Simulation summary

| compound | case | theory | quadrupole coupling eQVzz/h of ¹¹⁵In [MHz] | net spin on the atom (in its Voronoi cell) [electrons] |
|---|---|---|---|---|
| cubic In2O3 | vanadium-for-In substitution, charge 0, spin 1, on the In site with 6 O at a mean 2.19 Å, about C2 symmetry, nucleus: In with 6 O at 2.12 to 2.25 Å, 3.35 Å from the atom with the most spin, mean of 2 alike | PBEsol on HSE06 geometries | -100 | 0.008 |